ωB97X-D3(BJ) gives gaseous AsCl3⁺ (doublet, cation of: arsenic trichloride) a zero-point energy of 0.120 eV. ωB97X-D3(BJ) predicts that gaseous B(CF3) (name: (trifluoromethyl)boron) has a zero-point energy of 0.398 eV, a lowest harmonic wavenumber of 231 cm-1 and a highest harmonic wavenumber of 1309 cm-1. ωB97X-D3(BJ) predicts that gaseous GeMeCl2⁻ (singlet, anion of: dichloro(methyl)germanium) has a zero-point energy of 1.035 eV, a lowest harmonic wavenumber of 120 cm-1 and a highest harmonic wavenumber of 3146 cm-1. ωB97X-D3(BJ) gives gaseous CF3Cl⁻ (doublet, much stretched, anion of: chlorotrifluoromethane) a zero-point energy of 0.321 eV, a lowest harmonic wavenumber of 78 cm-1 and a highest harmonic wavenumber of 1116 cm-1. ωB97X-D3(BJ) predicts that gaseous Ga(tBu)2 (name: bis(tert-butyl)gallium) has a zero-point energy of 6.590 eV. ωB97X-D3(BJ) predicts that gaseous GaH2(NHMe)⁻ (doublet, anion of: dihydrido(methylamido)gallium) (remark: the ion is at best metastable) has a zero-point energy of 1.768 eV. ωB97X-D3(BJ) gives gaseous MoF2(NH2)⁻ (triplet, anion of: amidodifluoromolybdenum) (remark: a ground state's spin is unsure) a zero-point energy of 0.759 eV, a lowest harmonic wavenumber of 147 cm-1 and a highest harmonic wavenumber of 3630 cm-1. ωB97X-D3(BJ) predicts that gaseous SiO⁻ (doublet, anion of: silicon monoxide) (remark: more diffuse functions might bind the anion more) has a zero-point energy of 0.069 eV and a harmonic wavenumber of 1113 cm-1.